Computed values

1. monoclinic FePt2Ni8 intermetallic [C2/m], (100) face, d_slab = 18.5 Å: HSE06 calculated VBM–CBM gap 0.00 eV